First-principles data

According to r²SCAN, amorphous B0.66Zr0.16Al0.13Si0.05OxNy (N/(N+O) = 0.38) (remark: a learned potential made the glass) has a low-frequency dielectric constant of 7.645.

According to r²SCAN, amorphous Hf42Ti24Si19Al15 oxide (remark: a learned potential made the glass) has a low-frequency dielectric constant of 14.734.